Simulation summary

Crystal, Symmetry, System, Functional, Formation energy E_f [eV]
Ga5As4Sb, I-4m2, "neutral Ga monovacancy (site 3 of 3), 30-atom supercell, referenced to the pure elements", MACE-MPA-0 (machine-learned potential), 1.51